First-principles data

According to HSE06 hybrid DFT, TlY2CuSe4 [R3m] has a calculated minimum direct energy gap of 2.17 eV.
According to r2SCAN+rVV10, trigonal Yb2Th3 [P-3m1] has a magnetic moment of 0.00 μB per atom.
According to r2SCAN meta-GGA, rhombohedral ThU3Al8 [R3m] has an E_f of -0.33 eV per atom.
According to VASP (PBEsol), In-doped Si (10^17.3 cm⁻³) grown at 800 °C (remark: an upper limit) has a log₁₀ of the concentration of compensating charges in cm⁻³ of 12.
At the r2SCAN (on a learned potential's structures, which DFT didn't relax again where its forces were small, with any size correction from that potential's own relaxations) level, Pb4OF6 [P-43m] (ion: F, by: vacancy, directions: 3) shows an Em (F vacancy, 3D) of 0.38 eV.
At the DFT (PBEsol) level, the Ga3InAs4/GaAs heterostructure with a cation-first interface and +0% strain in GaAs shows a magnitude of the lattice strain in the barrier layer of 1.85 %.
At the r2SCAN meta-GGA level, hexagonal Ca5Bi3 [P63/mcm] shows a volume per atom of 32.6 Å³/atom.
According to r2SCAN meta-GGA, cubic NiGa2 [Fm-3m] has an E_f of -0.32 eV per atom.